Calculated properties

DD-r2SCAN run on HfO2 (Pca21, no. 29), substitutional Ta impurity at the Hf site, spin state with total moment 1 μB for defect charge -4 and 0 μB for defect charge -5 (remark: an unsure charge correction; such barriers missed their lab check, and real ones can be far lower) finished: classical barrier for electron capture at charge state -4 (configuration-coordinate diagram) = 0.01 eV, Marcus-theory energy barrier to electron capture, initial charge -4 = 0.01 eV